First-principles data

[DFT-r2SCAN] L12-ordered AgCu₃, lattice fixed to that of PdCu₃: lowest zone-centre optic mode frequency (negative when imaginary) = 140.6 1/cm
[DFT (LDA)] ZrTiF₄ (Pm): volume per atom = 12 Å³ per atom
[vdW-DF3-opt2] HfO₂ (Pca2₁), uniaxial strain ∥ [001]: -3%: theoretical E_gap = 4.5 eV; vs experimental value: unstrained HfO2 (monoclinic, P21/c): band gap = 5.8 eV
[PET-OMat-S (machine-learned potential)] Mn₈B₃C (P422): volume per atom = 9 Å³ per atom